First-principles data

Formula; Symmetry; Case; Theory; Remark; Surface energy σ [J m⁻²]; expt.
MnCoAl2(001) slab; P4/mmm, tetragonal; -; r2SCAN meta-GGA; -; 1.9; -
Tl2Cd3Te4(123) slab; Ibam, orthorhombic; -; r2SCAN+rVV10; -; 0.3; -
Fr3NaPt2BiSb3(10-1) slab; Pm, monoclinic; -; r2SCAN+rVV10; may be polar; 0.3; -
KAgNiF6; F-43m; (100) surface; r2SCAN+U; may be polar; 0.5; -
Hf2MnIr(110) slab; Fm-3m, cubic; non-spin-polarized; r2SCAN meta-GGA; -; 2.6; -
γ′-tetrairon nitride(310) slab; Pm-3m, cubic; -; r2SCAN meta-GGA; -; 2.0; -
NaAlTe2(130) slab; Pmc2_1, orthorhombic; -; r2SCAN meta-GGA; -; 0.2; -
brownmillerite-type dicalcium aluminate(110) slab; -; -; r2SCAN meta-GGA; may be polar; 2.3; -
BaCoPd4(21-32) slab; P-6m2, hexagonal; -; GGA-PBEsol; -; 1.4; -
As2TeSeS(010) slab; P2_1/c, monoclinic; -; r2SCAN+rVV10; -; 0.2; -
ThCo3; R-3m; (01-18) surface; r2SCAN meta-GGA; -; 1.6; -
miguelromeroite (Mn5(HAsO4)2(AsO4)2·4H2O); -; (11-1)-oriented surface; r2SCAN+U; -; 0.5; -
copper magnesium tin sulfide(201) slab; Pm, monoclinic; -; r2SCAN+rVV10; -; 0.6; -
BaSO4; Cmcm; (130) surface; r2SCAN meta-GGA; perhaps lowered by a distortion; 0.5; -
CeReRuB6; Imm2; (112) surface; r2SCAN meta-GGA; -; 2.0; -
BiGaO3(20-1) slab; C2/c, monoclinic; -; r2SCAN meta-GGA; -; 0.9; -
Fe6CoRhPt(10-10) slab; P-3m1, trigonal; -; r2SCAN meta-GGA; -; 2.5; -
Sc2Co2In(211) slab; P4/mbm, tetragonal; -; r2SCAN meta-GGA; -; 1.5; -
BaIn2BiSb; P-3m1; (01-11) surface; r2SCAN+rVV10; -; 0.6; -
LiLa4MoRe2O12; P-1; (1-11) surface; r2SCAN meta-GGA; may be polar; 1.4; -
Sc2MnNi2Ga(01-11) slab; P-3m1, trigonal; -; r2SCAN meta-GGA; -; 1.7; -
tetragonal zirconia(201) slab; -; -; r2SCAN meta-GGA; -; 1.4; ZrO2 (tetragonal, P42/nmc): mean surface energy 0.9 J/m² (powder, nanostructure, surface enthalpy, nanocrystalline, area from XRD crystallite size, oxide melt solution calorimetry)
Nd2ZrVO6(110) slab; P2_1/c, monoclinic; -; r2SCAN meta-GGA; -; 1.5; -
Ba2Si(BF4)2F6; R3; (10-17) surface; r2SCAN meta-GGA; -; 0.3; -
Tl2WO6; P321; (20-21) surface; r2SCAN meta-GGA; -; 0.8; -
RbTiTe2(130) slab; C2/c, monoclinic; -; r2SCAN meta-GGA; -; 0.1; -
wurtzite-derived Mg2SbN3(100) slab; Cmc2_1, orthorhombic; -; r2SCAN+rVV10; -; 1.6; -
ZnInAsTe(01-12) slab; R3m, rhombohedral; -; r2SCAN+rVV10; may be polar; 0.8; -
gold(I) iodide(100) slab; P4_2/ncm, tetragonal; -; r2SCAN meta-GGA; -; 0.1; -
MnFe2B2(111) slab; Cmmm, orthorhombic; -; r2SCAN meta-GGA; -; 2.5; -
Pb3YbSn2S8; P1; (10-2) surface; r2SCAN+rVV10; may be polar; 0.4; -
BaSm2MnHPO2F2(11-20) slab; R3m, rhombohedral; -; r2SCAN meta-GGA; -; 0.8; -